Calculated properties

crystal & symmetry & system & experiment & functional & remark & formation energy from the elements [eV atom⁻¹] \\
\hline
Na2TiF6 & P-31m & - & - & DFT-HSE06 & - & -3.35 \\
CaIrB & C2/m, monoclinic & - & - & DFT (LDA) & doubtful: it includes the strain energy of another functional's geometry & -0.51 \\
SrSbO2Cl & P21/m & - & - & DFT-HSE06 & - & -2.13 \\
Sn4SiGe3 & P3m1 & - & - & DFT-HSE06 & doubtful: it includes the strain energy of another functional's geometry & 0.06 \\
Ba2S5O & C2 & - & - & DFT-PBEsol & doubtful: it relaxed to a cell whose proportions differ from the given one's by over 8% & -1.09 \\
MgRhCuSn & F-43m, cubic & - & - & BEEF-vdW & doubtful: it includes the strain energy of another functional's geometry & -0.31 \\
SnGe$_{3}$Se$_{3}$Te & Cm, monoclinic & - & - & DFT-PBEsol & - & -0.25 \\
Co$_{3}$Rh$_{2}$PtNi$_{2}$ & Cm, monoclinic & - & - & DFT-PBEsol & - & 0.03 \\
ZrPt$_{2}$S$_{6}$ & C2/m, monoclinic & - & - & DFT (LDA) & doubtful: it includes the strain energy of another functional's geometry & -0.86 \\
FeAl3Si2 & Pbcn & - & - & optB86b-vdW & doubtful: it includes the strain energy of another functional's geometry & -0.27 \\
Mg$_{3}$Au$_{2}$In$_{4}$ & C2/m, monoclinic & - & - & DFT-PBEsol & - & -0.27 \\
ScGeSbTe4 & Cm & - & - & MACE-MPA-0 (machine-learned potential) & - & -0.43 \\
Sr$_{2}$PdAg & P2$_{1}$/m, monoclinic & - & - & PET-OMat-S (machine-learned potential) & - & -0.48 \\
AlSiS$_{3}$ & P-31m, trigonal & - & - & r2SCAN+D3(BJ) & - & -0.98 \\
Cs2InCrI3Cl3 & Fmm2 & - & - & DFT-r2SCAN & - & -1.49 \\
D4 silver antimony telluride & - & - & AgSbTe2 (Fm-3m): formation enthalpy = -44.5 kJ/mol (298 K, EMF) & DFT (LDA) & doubtful: it includes the strain energy of another functional's geometry & -0.06 \\
Cs$_{2}$GeBr$_{4}$ClI & I4mm, tetragonal & - & - & DFT-PBEsol & - & -1.29 \\
GaS$_{2}$ & P-1, triclinic & ultrathin sheet, 1 ML & - & r2SCAN+D3(BJ) & - & -0.57 \\
SrIrBN & P4/nmm, tetragonal & - & - & DFT-r2SCAN & - & -0.89 \\
KCaBr$_{3}$ (potassium calcium bromide) & R-3, rhombohedral & - & - & DFT-HSE06 & - & -2.15 \\
Pt$_{2}$Cu$_{5}$Ge & Pbam, orthorhombic & - & - & DFT-r2SCAN & - & -0.19 \\
TiV$_{2}$Se$_{6}$ & C2/m, monoclinic & - & - & r2SCAN+D3(BJ) & doubtful: it includes the strain energy of another functional's geometry & -0.98 \\
Mn$_{2}$TiS$_{4}$ & C2/m, monoclinic & - & - & DFT (LDA) & doubtful: it includes the strain energy of another functional's geometry & -1.09 \\
CsBeCl$_{3}$ & C2/m, monoclinic & - & - & r2SCAN+D3(BJ) & doubtful: it includes the strain energy of another functional's geometry & -2.01 \\
Ni$_{5}$Ga$_{6}$ & Immm, orthorhombic & - & - & DFT-r2SCAN & - & -0.37 \\
KNaEuNbO5 & P4/nmm & - & - & DFT-HSE06 & doubtful: it includes the strain energy of another functional's geometry & -2.60 \\
In$_{4}$Al$_{5}$Ga$_{3}$P$_{6}$As$_{6}$ & P1, triclinic & - & - & MS2 & doubtful: it includes the strain energy of another functional's geometry & -0.42 \\
SrCaS4 & P4/nbm & - & - & DFT-HSE06 & - & -1.48 \\
Cs$_{3}$Ag$_{3}$AsP & R3m, rhombohedral & - & - & r2SCAN+D3(BJ) & doubtful: it includes the strain energy of another functional's geometry & -0.40 \\
Ag5Cu4 & Fmm2 & - & - & DFT-r2SCAN & - & 0.10 \\
Ti$_{2}$CrZn & P4/mmm, tetragonal & - & - & DFT-PBEsol & - & -0.13 \\
NbMoN$_{2}$ & P-31m, trigonal & - & - & PET-MAD-S 1.6 (machine-learned potential) & - & -0.86 \\